First-principles data

cubic diamond (carbon), B–Si complex (B_C–Si_C), trigonal C_3v center, charge q = +1 by RPBE at r2SCAN's lattice → ⟨d(B–C)⟩ over 3 C neighbors of the defect B 1.527 angstrom